Q: What does r2SCAN give for La6Zn3Cd (Amm2)?
A: The average distance from Cd to its 8 nearest neighbors is 3.314 Å.